Simulation summary

compound  system  method  result
gaseous Zn(nBu)  name: butylzinc  ωB97M-V without VV10//ωB97X-D3(BJ)  permanent dipole moment (PDM) 0.57 D
gaseous MoCl5(C2H4)  -  PBE0-D3(BJ)  dipole moment of the molecule, μ 3.03 D; E_HOMO -7.59 eV; calculated frontier orbital energy gap 2.55 eV; ZPE correction to the electronic energy 160.3 kJ mol⁻¹; S°_298 467 J/(mol K); harmonic frequency of the mode with the highest IR intensity 378 1/cm
an isolated pair of neutral Ar and Pd atoms  lowest electronic state found, positive if the Pd end is positive  scalar-relativistic r²SCAN  dipole moment at R = 0.25 Å -0.31 D; dipole moment at R = 0.3 Å -0.64 D; dipole moment at R = 0.35 Å -0.44 D; dipole moment at R = 0.4 Å -3.43 D; dipole moment at R = 0.45 Å -3.82 D; dipole moment at R = 0.5 Å -3.18 D
gaseous SnCl2(C2H4)  -  PBE0-D3(BJ)  dipole moment of the molecule, μ 4.10 D; E_HOMO -7.47 eV; calculated frontier orbital energy gap 5.27 eV; ZPE correction to the electronic energy 144.1 kJ mol⁻¹; S°_298 400 J/(mol K); harmonic frequency of the mode with the highest IR intensity 1034 1/cm
gaseous InEt(hmds)  name: (bis(trimethylsilyl)amido)(ethyl)indium  ωB97M-V without VV10//ωB97X-D3(BJ)  permanent dipole moment (PDM) 1.02 D
gaseous Nb(nPr)F4  -  PBE0-D3(BJ)  dipole moment of the molecule, μ 2.20 D; E_HOMO -8.48 eV; calculated frontier orbital energy gap 5.72 eV; ZPE correction to the electronic energy 268.6 kJ mol⁻¹; S°_298 433 J/(mol K); harmonic frequency of the mode with the highest IR intensity 705 1/cm
gaseous WCp2H  name: bis(cyclopentadienyl)hydridotungsten  ωB97M-V without VV10//ωB97X-D3(BJ)  permanent dipole moment (PDM) 1.08 D
gaseous Ir(SiH3)2Cl(CO)3  -  ωB97X-D3(BJ)  electric dipole magnitude 3.19 D